| Compound | Symmetry | Theory | Remark | Formation enthalpy [eV per atom] |
|---|---|---|---|---|
| trigonal PtSiCSn | #156 | DFT-r2SCAN | doubtful: it includes the strain energy of another functional's geometry | 0.14 |
| Na3Ca2Cl7 | I4/mmm | MACE-MPA-0 (machine-learned potential) | - | -2.08 |
| LiCrGe2O6 | C2/c | PBE+U | - | -2.23 |
| CoAgAl2 | P4/mmm | PET-OMat-S (machine-learned potential) | - | -0.33 |